Computed values

Crystal	System	Functional	Remark	Transition level above valence band of orthorhombic HfO2 (0/-1) [eV]	Transition level above valence band of orthorhombic HfO2 (-1/-2) [eV]
O-vacancy defect near the HfO₂(100) (orthorhombic)/SiO₂ (amorphous) interface	depth into orthorhombic HfO₂ from interface 1: 0.7 Å	TASK	one site in one model; the same calculation in HSE06 missed its lab check	5.27	5.74